First-principles data

formula & symmetry & method & excess of the least direct gap over the band gap by HSE06 with spin-orbit coupling [eV] & narrowing of HSE06's band gap by spin-orbit coupling [eV] \\
\hline
RbAuCl4 & C2/c & HSE06 with spin-orbit coupling & 0.00 & 0.02 \\
tetrarooseveltite (BiAsO$_{4}$) & - & HSE06 with spin-orbit coupling & 0.14 & 0.56 \\
Cs2NaLaP2 & P-4m2 & HSE06 with spin-orbit coupling & 0.00 & 0.01 \\
CaPbF$_{4}$ & I4$_{1}$/amd, no. 141 & HSE06 with spin-orbit coupling & 0.21 & 0.42 \\
CaBi$_{2}$Te$_{2}$Se$_{2}$ & R$\bar{3}$m, no. 166 & HSE06 with spin-orbit coupling & 0.00 & 1.01 \\
K$_{3}$BiF$_{6}$ & R3, no. 146 & HSE06 with spin-orbit coupling & 0.00 & 0.67 \\
Ba$_{2}$RhIrN$_{2}$ & P$\bar{3}$m1, no. 164 & HSE06 with spin-orbit coupling & 0.00 & 0.13 \\
hexagonal CdS & - & HSE06 with spin-orbit coupling & 0.00 & 0.02 \\
SrCaS2 & R-3m & HSE06 with spin-orbit coupling & 0.71 & 0.03 \\
CsNbI$_{4}$Cl$_{2}$ & I$\bar{4}$m2, no. 119 & HSE06 with spin-orbit coupling & 0.08 & 0.07 \\
MgAl$_{2}$Se$_{4}$ & R$\bar{3}$m, no. 166 & HSE06 with spin-orbit coupling & 0.00 & 0.14 \\
InAlP$_{2}$ & I$\bar{4}$2d, no. 122 & HSE06 with spin-orbit coupling & 0.00 & 0.02 \\